First-principles data

PET-OMat-S (machine-learned potential) run on Ca2Zn4AlGa3 (C222) finished: volume per atom = 19.5 Å³ per atom